formula  symmetry  system  theory  remark  result
cubic MgNi₂Sb  Fm3̄m  -  G0W0 from r2SCAN  -  lifetime of electrons at 2 eV by G0W0 12.9 fs; inelastic mean free path of electrons at 2 eV by G0W0 9.1 nm; inelastic mean free path of electrons at 5 eV by G0W0 3.3 nm; lifetime of holes at 2 eV by G0W0 3.2 fs; inelastic mean free path of holes at 2 eV by G0W0 0.44 nm
Ti₂InC MAX phase  -  -  G0W0 from r2SCAN  -  lifetime of electrons at 2 eV by G0W0 6.4 fs; inelastic mean free path of electrons at 2 eV by G0W0 1.9 nm; inelastic mean free path of electrons at 5 eV by G0W0 0.5 nm; lifetime of holes at 2 eV by G0W0 6.9 fs; inelastic mean free path of holes at 2 eV by G0W0 3.2 nm
AlB2-type NbB2  P6/mmm  -  G0W0 from r2SCAN  -  lifetime of electrons at 2 eV by G0W0 7.1 fs; inelastic mean free path of electrons at 2 eV by G0W0 5.2 nm; inelastic mean free path of electrons at 5 eV by G0W0 1.5 nm; lifetime of holes at 2 eV by G0W0 11.5 fs; inelastic mean free path of holes at 2 eV by G0W0 9.4 nm
rhombohedral ThHfN₂  R3̄m  -  G0W0 from r2SCAN  -  lifetime of electrons at 2 eV by G0W0 8.2 fs; inelastic mean free path of electrons at 2 eV by G0W0 4.5 nm; inelastic mean free path of electrons at 5 eV by G0W0 0.7 nm; lifetime of holes at 2 eV by G0W0 4.3 fs; inelastic mean free path of holes at 2 eV by G0W0 3.0 nm
rhombohedral Th₂Se₃ (dithorium triselenide)  R3̄m  start: r²SCAN  G0W0 from r2SCAN  -  lifetime of electrons at 2 eV by G0W0 4.9 fs; inelastic mean free path of electrons at 2 eV by G0W0 0.3 nm; inelastic mean free path of electrons at 5 eV by G0W0 0.4 nm
orthorhombic BaGe₅  Imma  -  G0W0 from r2SCAN  -  lifetime of electrons at 2 eV by G0W0 14.2 fs; inelastic mean free path of electrons at 2 eV by G0W0 7.2 nm; inelastic mean free path of electrons at 5 eV by G0W0 1.3 nm; lifetime of holes at 2 eV by G0W0 9.5 fs; inelastic mean free path of holes at 2 eV by G0W0 4.0 nm
orthorhombic NbV₂C  Cmmm  -  G0W0 from r2SCAN  -  lifetime of electrons at 2 eV by G0W0 5.0 fs; inelastic mean free path of electrons at 2 eV by G0W0 1.6 nm; inelastic mean free path of electrons at 5 eV by G0W0 0.5 nm; lifetime of holes at 2 eV by G0W0 4.9 fs; inelastic mean free path of holes at 2 eV by G0W0 1.3 nm
rhombohedral Sr₂Rh₃Ga  R3̄m  -  G0W0 from r2SCAN  -  lifetime of electrons at 2 eV by G0W0 6.3 fs; inelastic mean free path of electrons at 2 eV by G0W0 3.6 nm; inelastic mean free path of electrons at 5 eV by G0W0 0.9 nm; lifetime of holes at 2 eV by G0W0 2.5 fs; inelastic mean free path of holes at 2 eV by G0W0 0.5 nm
rhombohedral BaPb₂Bi₂  R3̄m  -  G0W0 from r2SCAN  a lower bound  lifetime of electrons at 2 eV by G0W0 32.9 fs; inelastic mean free path of electrons at 2 eV by G0W0 12.9 nm
orthorhombic Y₂Zn₃  Cmcm  start: r²SCAN  G0W0 from r2SCAN  -  lifetime of electrons at 2 eV by G0W0 3.4 fs; inelastic mean free path of electrons at 2 eV by G0W0 1.6 nm; lifetime of holes at 2 eV by G0W0 2.0 fs; inelastic mean free path of holes at 2 eV by G0W0 1.2 nm; inelastic mean free path of electrons at 5 eV by G0W0 0.5 nm
tetragonal Cu₄Au₃Al  P4/mmm  -  G0W0 from r2SCAN  -  lifetime of electrons at 2 eV by G0W0 13.2 fs; inelastic mean free path of electrons at 2 eV by G0W0 16.5 nm; inelastic mean free path of electrons at 5 eV by G0W0 3.4 nm; lifetime of holes at 2 eV by G0W0 24.1 fs; inelastic mean free path of holes at 2 eV by G0W0 4.3 nm
monoclinic Ni₃Te₄  C2/m  -  G0W0 from r2SCAN  -  lifetime of electrons at 2 eV by G0W0 2.8 fs; inelastic mean free path of electrons at 2 eV by G0W0 1.0 nm; inelastic mean free path of electrons at 5 eV by G0W0 2.1 nm; lifetime of holes at 2 eV by G0W0 4.5 fs; inelastic mean free path of holes at 2 eV by G0W0 0.4 nm
monoclinic Bi₃Sb₂Te₂  C2/m  -  G0W0 from r2SCAN  -  lifetime of electrons at 2 eV by G0W0 7.6 fs; inelastic mean free path of electrons at 2 eV by G0W0 3.3 nm; inelastic mean free path of electrons at 5 eV by G0W0 1.41 nm; lifetime of holes at 2 eV by G0W0 11.9 fs; inelastic mean free path of holes at 2 eV by G0W0 6.0 nm
monoclinic Ni₃PdSi₄  P2₁/m  -  G0W0 from r2SCAN  -  lifetime of electrons at 2 eV by G0W0 9.1 fs; inelastic mean free path of electrons at 2 eV by G0W0 5.3 nm; inelastic mean free path of electrons at 5 eV by G0W0 1.8 nm; lifetime of holes at 2 eV by G0W0 11.0 fs; inelastic mean free path of holes at 2 eV by G0W0 1.7 nm
orthorhombic AuGe₂  Pnnm  -  G0W0 from r2SCAN  -  lifetime of electrons at 2 eV by G0W0 12.0 fs; inelastic mean free path of electrons at 2 eV by G0W0 8.4 nm; inelastic mean free path of electrons at 5 eV by G0W0 2.0 nm; lifetime of holes at 2 eV by G0W0 7.1 fs; inelastic mean free path of holes at 2 eV by G0W0 5.7 nm
B2 CaCd  Pm3̄m  -  G0W0 from r2SCAN  -  lifetime of electrons at 2 eV by G0W0 7.0 fs; inelastic mean free path of electrons at 2 eV by G0W0 3.3 nm; inelastic mean free path of electrons at 5 eV by G0W0 0.6 nm; lifetime of holes at 2 eV by G0W0 2.3 fs; inelastic mean free path of holes at 2 eV by G0W0 1.7 nm
Ti3Pd4  I4/mmm  -  G0W0 from r2SCAN  -  lifetime of electrons at 2 eV by G0W0 4.5 fs; inelastic mean free path of electrons at 2 eV by G0W0 0.66 nm; inelastic mean free path of electrons at 5 eV by G0W0 0.8 nm; lifetime of holes at 2 eV by G0W0 7.8 fs; inelastic mean free path of holes at 2 eV by G0W0 1.5 nm
α-moly disilicide  -  -  G0W0 from r2SCAN  -  lifetime of electrons at 2 eV by G0W0 21.8 fs; inelastic mean free path of electrons at 2 eV by G0W0 12.9 nm; inelastic mean free path of electrons at 5 eV by G0W0 3.3 nm; lifetime of holes at 2 eV by G0W0 20.9 fs; inelastic mean free path of holes at 2 eV by G0W0 8.1 nm
monoclinic Pd₃Bi₂S₂  C2/m  -  G0W0 from r2SCAN  -  lifetime of electrons at 2 eV by G0W0 5.3 fs; inelastic mean free path of electrons at 2 eV by G0W0 1.7 nm; inelastic mean free path of electrons at 5 eV by G0W0 1.74 nm; lifetime of holes at 2 eV by G0W0 9.6 fs; inelastic mean free path of holes at 2 eV by G0W0 1.4 nm